Computed values

compound & symmetry & case & functional & remark & ΔE_f [eV] \\
\hline
In2GaTe3 & No. 71 & neutral v_Te (site 1 of 2), relative to the pure elements, supercell of 30 atoms & LDA & doubtful: it includes the strain energy of another functional's geometry & 1.83 \\
MgZn3O4 & P3m1 & neutral Mg vacancy, 32-atom cell, from the pure elements & MACE-MPA-0 (machine-learned potential) & - & 6.89 \\
BaPtSi & No. 198 & neutral Si_Pt, relative to the pure elements, supercell of 24 atoms & PBE & - & 1.99 \\
AlGa2N3 & No. 44 & neutral v_Ga, relative to the pure elements, supercell of 30 atoms & SevenNet-0+D3(BJ) (machine-learned potential) & - & 8.04 \\